DFT results

## gas-phase dissociative ionization e⁻ + SiH2(NMe2) → SiH2⁺ + NMe2 + 2 e⁻
ωB97M-V//ωB97X-D3(BJ) results
remark: not checked against measurements
E_th (thermochemical, 0 K): 11.91 eV

## free-standing (100) slab of antipolar orthorhombic (Pbca) ZrO2 with 6 cation layers, indexed on a 10.1 × 5.3 × 5.1 Å cell, with 1 HF taken up on each face per 27 Å² cell
r²SCAN+rVV10 results
remark: not checked against measurements
average bond length d_avg in cation layer 1 from the surface (mean of both sides of the slab): 2.098 angstrom
average bond length d_avg in cation layer 2 from the surface (mean of both sides of the slab): 2.149 angstrom
average bond length d_avg in cation layer 3 from the surface (mean of both sides of the slab): 2.152 angstrom

## a-Si3N4 surface bearing 4.3 NH2 groups and 4.3 NH groups per nm², reaction N-[C4H8O]* + Hf(OtBu)4 → N-Hf(OtBu)3* + [C4H8O]OtBu* (Hf(OtBu)4 = tetrakis(tert-butoxo)hafnium) at a full inhibitor layer of butanal (bound by butanal → C4H8O*; 0.9 per nm²), 1.16 nm² cell
rev-vdW-DF2//r²SCAN+rVV10 results
remark: not checked against measurements; a higher saddle may lie on the way; an unconfirmed saddle; crowded by its periodic images; its edge-sharing tetrahedra may be unusually reactive; one patch of a glass that a learned potential made; the slab has a lower form
activation barrier from the adsorbed state: 2.66 eV

## aqueous Ge(OH)3-OSiH3 + HCl reaction (Ge–O cleavage, SiGe oxide cluster model), 3 further explicit waters, etchant at 1 mol/L, its parts already together, associative path
ωB97M-V/SMD//B3LYP-D4 results
remark: this method missed its lab check; the change with temperature is unreliable
Gibbs free energy barrier at 80 °C (largest rise from the reactants or any preceding minimum): 40.3 kJ mol⁻¹
log10(k_Eyring/s⁻¹) per bond at 80 °C with 1 mol/L pre-associated etchant: 6.9

## reaction Ni(CO)4* → Ni(CO)3* + CO* on Al/Ni-terminated NiAl(110) precovered with 3.2 CH3 per nm², 0.94 nm² cell
harmonic transition-state theory on RPBE//rev-vdW-DF2 results
remark: it may split as it lands; may be too fast, as any rise to the separated fragments isn't counted
log₁₀ of the forward rate constant k_f (s⁻¹) at 200 °C: 12.3
log₁₀ of the forward rate constant k_f (s⁻¹) at 300 °C: 12.3
log₁₀ of the forward rate constant k_f (s⁻¹) at 400 °C: 12.4

## ferroelectric LiNbO3 [R3c], Cl on O's site
HSE06 results
distance between Cl and its nearest neighbor Li in the +1 charge state: 2.20 angstrom
chlorine displacement from the lattice site in the +1 charge state: 0.33 angstrom
distance between Cl and its nearest neighbor Li in the 0 charge state: 2.20 angstrom
chlorine displacement from the lattice site in the 0 charge state: 0.34 angstrom

## InGaZnO4 in the amorphous phase, In atom (with a share of the trapped electrons; neighbours O at 2.15, 2.20 and 2.22 Å; nearest metal In at 2.85 Å; 2.95 Å from the defect) at interstitial H (charge -1; as a hydroxyl; nearest metals Ga at 2.7 Å, In at 2.8 Å, In at 2.8 Å, Zn at 2.9 Å and In at 2.9 Å)
r2SCAN results
remark: not checked against measurements; a learned potential made the glass; it may ionize in a larger cell; metals trap two of the electrons, and in HSE06 such forms are almost never as stable as charge +1; without the cell's charged background, about 0.2 eV higher per unit of positive charge; with the core hole its sign may differ
initial-state In 1s binding energy relative to the average for indium in the defect-free film: -0.04 eV
defect-induced initial-state shift in the In 1s binding energy of the same atom: 0.15 eV

## MoO2Cl2 over fluorinated rutile TiO2(110) bearing F at 5.2 nm⁻² in terminal and 5.2 nm⁻² in bridging sites, coverage 0.87 per nm², intact
r²SCAN+rVV10 results
remark: the surface is metastable, as it has a lower form
net atoms-in-molecules (Bader) charge on the adsorbate: 0.19 e
change in vacuum level on adsorption: -0.23 eV